Calculated properties

At the PBEsol on HSE06 geometries level, a titanium–vacancy defect pair (Ti_Mg–V_O) in MgO (charge -1, spin 3/2, about C4v symmetry, nucleus: O with 5 Mg at 2.01 to 2.12 Å and 1 Ti at 2.24 Å, 2.24 Å from the atom with the most spin, mean of 4 alike) (remark: not a gapped ground state in this method) shows an isotropic ¹⁷O hyperfine coupling a of -1.00 MHz, an axial ¹⁷O hyperfine coupling b (A∥ = a + 2b) of 1.35 MHz, a quadrupole coupling eQVzz/h of ¹⁷O of 0.39 MHz and a net spin on the atom (in its Voronoi cell) of 0.066 electrons. At the r2SCAN+rVV10//rev-vdW-DF2 level, the decomposition of surface-bound CH3CHCH to surface-bound CH2CHCH and hydrogen adatom on Ir(100) (remark: the same calculation in rev-vdW-DF2 missed its lab check) shows an activation barrier from the adsorbed reactant of 0.43 eV. At the r2SCAN meta-GGA level, an O atom (bonded to 2 In and 2 Zn; to 3 In and 1 Zn without the defect; 3.81 Å from the defect) at an O vacancy holding one H (charge -1; as H on metal; the missing O was bonded to 1 In, 1 Ga and 2 Zn; nearest metals Ga at 1.8 Å, Zn at 2.1 Å, In at 2.4 Å, Zn at 2.7 Å and Ga at 3.2 Å) in amorphous In-Ga-Zn-O (In:Ga:Zn = 3:2:1) (remark: such values missed their lab check; a learned potential made the glass; it may ionize in a larger cell; metals trap two of the electrons, and in HSE06 such forms are almost never as stable as charge +1) shows a quadrupole coupling C_Q of ¹⁷O of 2.62 MHz and a field-gradient asymmetry η of 0.88. At the HSE06 hybrid DFT level, Si on Al's site next to Si on Al's site in α-Al2O3 (R-3c) (in its lowest form at each charge) (remark: the pair may not be bound; not checked against measurements) shows a lowest principal value of the elastic dipole (positive if it expands the crystal) (charge +2, Fermi level at the valence band top) of -13.2 eV, a middle principal value of the elastic dipole (positive if it expands the crystal) (charge +2, Fermi level at the valence band top) of -13.0 eV and a highest principal value of the elastic dipole (positive if it expands the crystal) (charge +2, Fermi level at the valence band top) of 4.3 eV. At the binary-encounter-Bethe (BEB) theory on G0W0 levels//ωB97X-D3(BJ) level, gaseous WF5(NEt2) (name: (diethylamido)pentafluorotungsten) (remark: not checked against measurements) shows an electron-impact ionization rate coefficient (Maxwellian electrons, kT = 2 eV) of 1.7e-16 m³/s, an electron-impact ionization rate coefficient (Maxwellian electrons, kT = 3 eV) of 2e-15 m³/s, an electron-impact ionization rate coefficient (Maxwellian electrons, kT = 5 eV) of 1.8e-14 m³/s and an electron-impact ionization rate coefficient (Maxwellian electrons, kT = 10 eV) of 1.2e-13 m³/s. At the r2SCAN+rVV10 level, SiH3(NiPr2) on chlorinated monoclinic HfO2(-111) with 2.3 terminal and 6.9 bridging Cl per nm² (coverage 0.76 per nm², intact) shows a deformation energy of the surface of 0.00 eV, a deformation energy of the adsorbate of 0.01 eV, an interaction energy of the deformed adsorbate and surface of -0.52 eV and a nonlocal dispersion term of the adsorption energy of -0.40 eV. According to HSE06 ΔSCF on r2SCAN geometries, an aluminum–tantalum defect pair (Al_Zr–Ta_Hf) in ZrHfO4 (#7) (polar orthorhombic phase, Hf and Zr in alternate (001) planes, charge -2, atom: O with 1 Al at 1.92 Å, 1 Ta at 1.98 Å and 1 Zr at 2.21 Å, 1.9 Å from the defect) (remark: such values missed their lab check) has a core-level O 1s binding-energy shift (relative to the same site in the perfect crystal) of -0.14 eV and a core-level O 1s binding-energy shift (relative to the mean over O's sites in the perfect crystal) of -0.38 eV. At the r2SCAN+rVV10 level, perovskite BaTiO3 with 2 K for Ba and 2 Ta for Ti in 8 formula units (one quasi-random cell, stress-free, space group Cm, pseudocubic axes a ≤ b ≤ c) (remark: not checked against measurements; includes local shifts around the defects) shows a mean polar displacement of Ti along a of 0.089 Å, a mean polar displacement of Ti along b of 0.089 Å and a mean polar displacement of Ti along c of 0.137 Å. At the r2SCAN meta-GGA level, diffusion of the interstitial C along the Σ5 (310)[001] symmetric tilt grain boundary in fluorite CoSi2 (remark: not checked against measurements; the defect's lowest form includes an antisite, and might come apart; some host atoms leave their sites in the lowest form) shows a migration barrier in the easiest direction minus the bulk's of 0.14 eV and a migration barrier in the easiest direction minus the bulk's, plus the segregation energy of -1.19 eV. At the harmonic transition-state theory on r2SCAN+rVV10//rev-vdW-DF2 level, dissociation of adsorbed Mo(cyclo[CCHCHCHCHCH])(CO)3 into Mo(CO)3* and cyclo[CCHCHCHCHCH]* on Mo(110) (remark: the same calculation in rev-vdW-DF2 missed its lab check on barriers; an adsorbate's ring lies on the surface, and has nearly left its metal) shows a log10 of the forward rate constant in s⁻¹ (200 °C) of 7.3, a log10 of the forward rate constant in s⁻¹ (300 °C) of 8.1 and a log10 of the forward rate constant in s⁻¹ (400 °C) of 8.7. According to r2SCAN ΔSCF on HSE06 geometries, an O atom (bonded to 1 W at 1.78 Å and 2 Zn at 2.07 to 2.30 Å; bonded to the added W; 5.3 Å into the amorphous InGaZnO4 from the interface) at W on Ga's site with added H (charge +4; 6.7 Å into the amorphous InGaZnO4 from the interface) in a stack of amorphous Al2O3 on amorphous InGaZnO4 (remark: atoms' shifts narrowly missed their lab check; one small model of the interface; includes a wider rearrangement of the stack) has a core-level O 1s binding-energy shift (relative to the same atom without the defect) of 0.77 eV. At the r2SCAN+rVV10 level, the reaction SiMe3(NHSiMe3) → SiMe3* + NHSiMe3* (dissociative adsorption) on pristine TiN(100) surface (1.16 nm² cell) (remark: crowded by its periodic images; its electronic state is in doubt) shows a zero-point correction to the activation barrier (from the adsorbed state) of -0.02 eV and a zero-point correction to the transition-state energy (relative to the separated reactants) of -0.02 eV. At the optB88-vdW//rev-vdW-DF2 level, Rh(acac)(CO)2* → Rh(acac)(CO)* + CO* on Rh(211) with 5.6 Al per nm² preadsorbed (1.78 nm² cell, acac: acetylacetonate) (remark: the same calculation in rev-vdW-DF2 missed its lab check on clean surfaces' barriers) shows an energy of the transition state relative to the gas-phase reactant of -5.29 eV. At the HISS level, an N vacancy near the interface, SiO2 on Si3N4 (1.8 Å into the amorphous Si3N4 from interface 1) (remark: one site in one model; shallow levels aren't counted; the defect moves or rebonds away from this site) shows a stable charge with the Fermi level at the VBM of amorphous Si3N4 of 1 e and a stable charge with the Fermi level at the CBM of amorphous Si3N4 of -1 e. At the r2SCAN with semicore states level, a Zn atom (bonded to 4 O at 1.94 to 2.06 Å) in amorphous In-Zn oxide (In:Zn = 1:2) (defect-free, quenched sample 5) (remark: such values missed their lab check; a learned potential made the glass) shows a quadrupole coupling C_Q of ⁶⁷Zn of 40.2 MHz. At the ωB97X-D3(BJ) level, the protolysis reaction WF6(g) + CH3C(O)OH(g) → W(CH3C(O)O)F5(g) + HF(g) shows a reaction entropy at 298 K and 1 bar of -3.7 J/(mol K) and a zero-point contribution to the reaction enthalpy of -9.3 kJ/mol. According to LAK on r2SCAN geometries, a Zn atom (bonded to 4 O; 3.50 Å from the defect) at interstitial H (charge -1; as H on metal; nearest metals Zn at 1.6 Å, Zn at 1.7 Å, In at 3.3 Å, Zn at 3.5 Å and In at 3.6 Å) in indium zinc oxide (amorphous, 1 In per 1 Zn) (remark: such values missed their lab check; a learned potential made the glass; usually not the lowest form at this charge; the sign means little, as η is near 1) has a quadrupole coupling C_Q of ⁶⁷Zn of -14.1 MHz. At the r2SCAN+rVV10 on rescaled r2SCAN geometries level, one F atom captured by the Ta monovacancy in AlTa2C (#194) (F next to 3 Al and 1 Ta) (remark: not checked against measurements) shows a binding energy of interstitial F to the vacancy (positive if they attract, without zero-point energy) of 0.89 eV and a binding energy of interstitial F to the vacancy (positive if they attract, with zero-point energy from r2SCAN) of 0.88 eV. According to r2SCAN meta-GGA, an In atom (with a share of the trapped electrons; neighbours O at 2.15, 2.18, 2.23 and 2.27 Å; nearest metal In at 2.77 Å; 3.96 Å from the defect) at interstitial H (charge -1; as a hydroxyl; nearest metals Ga at 2.4 Å, In at 2.5 Å, In at 2.6 Å, Ga at 2.6 Å and Ga at 2.8 Å) in indium gallium oxide (amorphous, 1 In per 1 Ga) (remark: not checked against measurements; a learned potential made the glass; it may ionize in a larger cell; metals trap two of the electrons, and in HSE06 such forms are almost never as stable as charge +1; includes a lasting rearrangement of the glass; without the cell's charged background, about 0.2 eV higher per unit of positive charge; with the core hole its sign may differ) has an initial-state In 1s binding-energy shift (relative to its element's mean in the defect-free film) of 0.12 eV and an initial-state In 1s binding-energy shift (relative to the same atom without the defect) of 0.11 eV. At the DD-RSH-CAM level, indium substituting for zirconium in monoclinic ZrO2 (remark: this method missed its lab check) shows a transition level above valence band (+1/-1) of 1.64 eV and a transition level below conduction band (+1/-1) of 4.69 eV. At the r2SCAN with half a core hole level, an O atom (neighbours Zn at 1.91 Å (which has 3 O), Zn at 1.98 Å (4 O), Zn at 2.05 Å (4 O), In at 2.27 Å (5 O); 1.65 Å from the defect) at an O vacancy (charge +2; the missing O was bonded to 4 Zn; nearest metals Zn at 1.9 Å, Zn at 2.2 Å, Zn at 2.5 Å, Zn at 2.5 Å and Zn at 3.3 Å) in indium zinc oxide (amorphous, 1 In per 5 Zn) (1 eV broadening, energy scale calibrated to ZnO's measured peak) (remark: not checked against measurements; a learned potential made the glass) shows a peak cross-section of the O K-edge absorption (1st of 4 peaks) of 1.19 Mb, a peak cross-section of the O K-edge absorption (2nd of 4 peaks) of 0.82 Mb, a peak cross-section of the O K-edge absorption (3rd of 4 peaks) of 0.51 Mb and a peak cross-section of the O K-edge absorption (4th of 4 peaks) of 0.52 Mb. At the PW6B95-D3(BJ)//ωB97X-D3(BJ) level, the gas-phase oxidative addition of PH3 to PtCl2(CO) to form PtH(PH2)Cl2(CO) (remark: the same calculation in ωB97M-V missed its lab check on activation energies) shows an activation enthalpy at 298 K (from separated reactants, singlet path) of -74.3 kJ/mol. According to HSE06-D3(BJ)//r2SCAN+rVV10, the etch step *YF3 + *O + HF(g) + HF(g) → *YF3-F + *O-H + HF(g) (HF splitting its H-F bond over YF3 and O, with a second HF as the proton's relay) on bixbyite Y2O3(111) with a fluorinated surface holding 9.3 F per nm² (1.94 nm² cell) (remark: not checked against measurements; a better way to the gas may need less; the surface has many forms, and lower ones may exist) has a desorption energy of the gaseous product of 1.07 eV. At the transition-state theory on HSE06-D3(BJ)//r2SCAN+rVV10 level, the reaction GeCl4(g) → GeCl3* + Cl* (dissociative adsorption) at neighbouring atoms of two dimers in one row (bare Si and bare Si) on 2×1-reconstructed Si(001), otherwise H-terminated (2.36 nm² cell) (remark: r2SCAN+rVV10 missed its lab check on barriers; a lower path may exist) shows a log10 of the rate of crossing the barrier in s⁻¹ (from the gas at 1 Torr, per free site, 400 °C) of 3.7, a log10 of the rate of crossing the barrier in s⁻¹ (from the gas at 1 Torr, per free site, 600 °C) of 3.3, a log10 of the rate of crossing the barrier in s⁻¹ (from the gas at 1 Torr, per free site, 800 °C) of 3.1, a log10 of the rate of crossing the barrier in s⁻¹ (from the gas at 1 Torr, per free site, 1000 °C) of 3.0, a log10 of the rate constant of crossing the barrier in s⁻¹ (from the adsorbed state, 400 °C) of 11.0 and a log10 of the rate constant of crossing the barrier in s⁻¹ (from the adsorbed state, 600 °C) of 11.3. According to LC-ωPBE, a Ga dangling bond (backed by three N) near the interface of SiO2 on GaN(1-100) (0.7 Å into the GaN from interface 2, total charge 0, reaction: Ga• + H2O → Ga-OH + H) (remark: one path at one site in one model; a doubtful saddle; no saddle lies above both ends; not checked against measurements) has an energy of the transition state relative to the neutral dangling bond alone and H2O in the gas of 1.45 eV. At the r2SCAN meta-GGA level, one impact of a neutral 25 eV Ar atom on α-quartz SiO2(0001) with 9.7 geminal silanols per nm², after adding 5.6 HCl per nm² (incident along the normal, on a line that passes 1.41 Å from Cl 2.6 Å above the top and 1.92 Å from H 2.7 Å above the top, slab at 0 K, at the moment of the greatest force on the projectile) (remark: not checked against measurements; one trajectory, not a mean) shows a potential energy (relative to the slab at rest and the projectile far away) of 5.79 eV. At the HSE06 hybrid DFT level, a boron–nitrogen defect pair (B_C–N_C) in 3C-SiC (#216) (3C polytype, charge +1, spin 1/2, about Cs symmetry, nucleus: Si with 3 C at 1.87 to 1.90 Å and 1 B at 1.98 Å, 1.98 Å from the atom with the most spin, mean of 2 alike) (remark: the isotropic part lacks core polarization) shows an isotropic ²⁹Si hyperfine coupling a of -18.9 MHz and an axial ²⁹Si hyperfine coupling b (A∥ = a + 2b) of -17.5 MHz. According to harmonic transition-state theory on optB88-vdW//rev-vdW-DF2, the conversion of adsorbed CH3OH to adsorbed CH2OH plus adsorbed hydrogen on Ru(10-15) covered beforehand by 1.2 DMPD per nm² (1.69 nm² cell, dmpd: 2,4-dimethylpentadienyl) (remark: the same calculation in rev-vdW-DF2 missed its lab check on clean surfaces' barriers) has a log10 of the forward rate constant in s⁻¹ (200 °C) of 7.4, a log10 of the forward rate constant in s⁻¹ (300 °C) of 8.2, a log10 of the forward rate constant in s⁻¹ (400 °C) of 8.7 and a log10 of the backward rate constant in s⁻¹ (300 °C, per site at unit coverages) of 4.7. According to DLPNO-CCSD(T)/CBS//B3LYP-D4 plus ωB97M-V/SMD solvation with no outer waters and a literature proton hydration energy, the aqueous equilibrium [Sc(NH2OH)(H2O)6]³⁺ ⇌ [Sc(NH2O)(H2O)5]²⁺ + H2O + H⁺ (ligand, in any protonation state: hydroxylamine) (remark: the same calculation in ωB97M-V/SMD missed its lab check; the method's mean absolute error on like measurements is 4.4 log units) has a pKa at 25 °C of -2.8. According to PBEsol ΔSCF on r2SCAN+rVV10 geometries, a surface Ge atom (bonded to 3 Ge, and to Cl of the adsorbate; 0.6 Å below the adsorbate-free surface's top heavy atom) beside intact adsorbed AlCl3 on clean Ge(100)-p(2×2) with buckled dimers (coverage 0.78 per nm²) (remark: its lab check passed, but had no case like this; a 3p hole stands in for the 3d one) has a core-level Ge 3d5/2 binding energy (from the vacuum level of the adsorbate-free surface, calibrated to one measured line) of 34.16 eV and a core-level Ge 3d5/2 binding-energy shift (relative to the substrate's own line) of 0.34 eV. According to HSE06 hybrid DFT, boron substituting for silicon in β-Si3N4 (#176) (neutral, 1 unpaired electron) has an on-site force constant of B (softest direction) of 11.8 eV/Å², an on-site force constant of B (intermediate direction) of 25.2 eV/Å² and an on-site force constant of B (stiffest direction) of 25.9 eV/Å². According to rev-vdW-DF2 on r2SCAN+rVV10 geometries, one Nb atom on free-standing monolayer 1T-PtS2 with two S vacancies, one in each face and as close as they can be (remark: not checked against measurements; may not be converged; the empty opening is metastable; at its deepest site the atom has taken the place of one Pt, which it pushed off; a lower state that displaces an atom of the sheet isn't counted) has a barrier to pass through the sheet from its deepest site of 1.70 eV.